Computed values

[PET-OMAD-S (machine-learned potential)] TiMoAlC [P6_3mc, hexagonal]: lowest zone-center optical phonon frequency (negative if imaginary) = 86.97 1/cm
[PET-MAD-S 1.6 (machine-learned potential)] BeCdSe2 [Pmn2_1, orthorhombic]: lowest zone-center optical phonon frequency (negative if imaginary) = 44.48 1/cm
[PET-OMAD-S (machine-learned potential)] Sc2CuGa3 [P3m1]: lowest zone-center optical phonon frequency (negative if imaginary) = 120.1 1/cm
[CHGNet 0.3.0 (machine-learned potential)] Sr2Ag2NiO2Se2 [I4/mmm, tetragonal]: lowest zone-center optical phonon frequency (negative if imaginary) = 34.76 1/cm
[PET-MAD-S 1.6 (machine-learned potential)] CdSb2 [P-3m1, trigonal]: lowest zone-center optical phonon frequency (negative if imaginary) = 79.65 1/cm
[PET-MAD-S 1.6+D3(BJ) (machine-learned potential)] KClF6 [R-3, rhombohedral]: lowest zone-center optical phonon frequency (negative if imaginary) = 71.47 1/cm
[PET-OMat-S (machine-learned potential)] TlCrOsO6 [P312]: lowest zone-center optical phonon frequency (negative if imaginary) = 51.62 1/cm
[PBEsol] K2IrO4 [C2/m, monoclinic]: lowest zone-center optical phonon frequency (negative if imaginary) = 83.36 1/cm
[PET-OMAD-S (machine-learned potential)] ScHf2Zr3N6 [C2/m, monoclinic]: lowest zone-center optical phonon frequency (negative if imaginary) = 124.1 1/cm
[rVV10] CaMgSbI [R-3m, rhombohedral]: lowest zone-center optical phonon frequency (negative if imaginary) = 35.74 1/cm
[SevenNet-l3i5 (machine-learned potential)] Sc3Pd2Cu [P4/mmm]: lowest zone-center optical phonon frequency (negative if imaginary) = 51.85 1/cm
[PBEsol] ZrTiZnGa [I-4m2, tetragonal]: lowest zone-center optical phonon frequency (negative if imaginary) = 154.0 1/cm
[LDA] CsNaMgO2 [C2/c, monoclinic]: lowest zone-center optical phonon frequency (negative if imaginary) = 55.87 1/cm
[PBEsol] CaSn2Te3 [P-3m1]: lowest zone-center optical phonon frequency (negative if imaginary) = 54.17 1/cm
[PBEsol] Zr2VMnGe2 [P-4m2] (remark: doubtful): lowest zone-center optical phonon frequency (negative if imaginary) = 88.51 1/cm
[PBEsol] TiTa4Nb5 [P4/mmm, tetragonal]: lowest zone-center optical phonon frequency (negative if imaginary) = 30.38 1/cm